First-principles data

At the r2SCAN+U shifted to the HSE06 gap level, triclinic Lu2MgWO6 [P1] shows a refractive index at long wavelengths of 2.14, an electronic permittivity of 4.58, a refractive index at 589 nm of 2.16, a birefringence at long wavelengths of 0.051, a birefringence at 589 nm of 0.104 and an onset of direct absorption at 1 per μm of 1.91 eV.
At the r2SCAN+U+rVV10 shifted to the HSE06 gap level, KZnMnCl5 [C2/c] shows a refractive index at long wavelengths of 1.72, an electronic permittivity of 2.96, a refractive index at 589 nm of 1.75, a birefringence at long wavelengths of 0.027, a birefringence at 589 nm of 0.030 and a Abbe number of 40.
According to r2SCAN shifted to the HSE06 gap, orthorhombic SrVO2(SeO3)F [Pbca] has a refractive index at long wavelengths of 1.92, an electronic permittivity of 3.69, a refractive index at 589 nm of 1.97, a birefringence at long wavelengths of 0.173, a birefringence at 589 nm of 0.199 and a Abbe number of 25.
At the r2SCAN+rVV10 shifted to the HSE06 gap level, Sc2OI3 [C2/m] shows a refractive index at long wavelengths of 2.50, an electronic permittivity of 6.24, a refractive index at 589 nm of 2.79, a birefringence at long wavelengths of 0.111, a birefringence at 589 nm of 1.661 and an onset of direct absorption at 1 per μm of 1.27 eV.
At the r2SCAN+rVV10 shifted to the HSE06 gap level, orthorhombic KCaAlTe3 [Cmcm] shows a refractive index at long wavelengths of 2.36, an electronic permittivity of 5.55, a refractive index at 589 nm of 2.54, a birefringence at long wavelengths of 0.063, a birefringence at 589 nm of 0.071 and an onset of direct absorption at 1 per μm of 2.51 eV.
At the r2SCAN+rVV10 shifted to the HSE06 gap level, orthorhombic CaYCuTeSe2 [Cmcm] shows a refractive index at long wavelengths of 2.69, an electronic permittivity of 7.25, a refractive index at 589 nm of 2.97, a birefringence at long wavelengths of 0.070, a birefringence at 589 nm of 0.083 and an onset of direct absorption at 1 per μm of 2.32 eV.
According to r2SCAN+U shifted to the HSE06 gap, orthorhombic PaRuV2O8 [Cmmm] has a refractive index at long wavelengths of 2.87, an electronic permittivity of 8.26, a refractive index at 589 nm of 4.11, a birefringence at long wavelengths of 0.519, a birefringence at 589 nm of 2.353 and an onset of direct absorption at 1 per μm of 1.61 eV.
At the r2SCAN+U shifted to the HSE06 gap level, Mg2FeRuO6 [R3] shows a refractive index at long wavelengths of 2.45, an electronic permittivity of 6.01, a refractive index at 589 nm of 2.70, a birefringence at long wavelengths of 0.013, a birefringence at 589 nm of 0.002 and an onset of direct absorption at 1 per μm of 2.76 eV.